* gas-phase reaction Ga(NEtMe)3 → Ga(NEtMe)2 + NEtMe: PBE0-D3(BJ) Ga-N distance to the leaving ligand in the reactant 1.830 Å, total Wiberg-Mayer bond order to the leaving ligand 0.90, relaxed force constant of the bond that breaks 321 N/m, Bader charge on the leaving ligand in the reactant -0.56 e, electronic dissociation energy to unrelaxed fragments 310 kJ/mol
* gas-phase reaction Ga(acnac)3 → Ga(acnac)2 + acnac, acnac: 4-methylamino-3-penten-2-onato: PBE0-D3(BJ) Ga-N distance to the leaving ligand in the reactant 2.049 Å, Ga-O distance to the leaving ligand in the reactant 1.994 Å, total Wiberg-Mayer bond order to the leaving ligand 0.89, Bader charge on the leaving ligand in the reactant -0.66 e, electronic dissociation energy to unrelaxed fragments 466 kJ/mol
* the gas-phase reaction Ga(nacnac) → Ga + nacnac, nacnac: N,N'-dimethyl-2,4-pentanediiminato: PBE0-D3(BJ) Ga-N distance to the leaving ligand in the reactant 2.043 Å, total Wiberg-Mayer bond order to the leaving ligand 1.29, Bader charge on the leaving ligand in the reactant -0.59 e, electronic dissociation energy to unrelaxed fragments 440 kJ/mol